| formula | space group | functional | atomic volume [Å3/atom] |
|---|---|---|---|
| AlMoO4 | C2/m | r2SCAN+U | 9.8 |